Computed values

Within r2SCAN+rVV10, YAsS (Pnma) is found to have a bulk modulus of 90 GPa.